At the r2SCAN+rVV10 level, a full inhibitor layer of 1-octanethiol (bound by OctSH → C8H17S* + ½ H2) on clean (111) surface of copper (1.48 nm² periodic slab, molecular surface concentration 6.1 nm⁻²) shows a mean S-Cu bond length to the surface of 2.31 Å, a mean Bader (QTAIM) charge of a molecule's largest adsorbed fragment of -0.42 e and a shift in the slab cell's dipole moment on inhibitor coverage, relative to the uninhibited surface (positive end towards vacuum counted as positive) of 1.63 e Å.